Calculated properties

Ge₇C (space group P4̄3m) was studied in PBEsol, where its formation energy equals 0.31 eV per atom.
Within PBEsol, Be₃Te₂S (space group Cc) is found to have a formation energy of -0.55 eV per atom.
Within PBE+D3, a two-dimensional structure of HgGeBr₆ (remark: doubtful: it includes the strain energy of another functional's geometry) is found to have a formation energy of -0.55 eV per atom.
AuCuSnBi (space group P3m1) was studied in PBEsol (remark: doubtful: it includes the strain energy of another functional's geometry), where its formation energy equals -0.05 eV per atom.
Cd₂Al₅ (space group I4/mmm) was studied in PW91 (remark: doubtful: it includes the strain energy of another functional's geometry), where its formation energy equals 0.08 eV per atom.
Within PET-OMat-S (machine-learned potential), rock-salt SnSb (space group Fm-3m) is found to have a formation energy of 0.00 eV per atom.
Within r²SCAN, TaNbAl₆ (space group C2/m) is found to have a formation energy of -0.43 eV per atom.
Within PBE, NaLiZrMoO₆ (space group R3) is found to have a formation energy of -2.43 eV per atom.
Within PET-OMat-S (machine-learned potential), LaCe2Ir9 (space group R3m) is found to have a formation energy of -0.58 eV per atom.
MgHgSi₂S₅O (space group P1) was studied in PBEsol, where its formation energy equals -0.82 eV per atom.
GaAlN2 (space group R-3m) was studied in PBE+D3(BJ) (remark: doubtful: it includes the strain energy of another functional's geometry), where its formation energy equals -0.71 eV per atom.
Within LDA, VSnS₄ (space group P2/m) (remark: doubtful: it includes the strain energy of another functional's geometry) is found to have a formation energy of -0.66 eV per atom.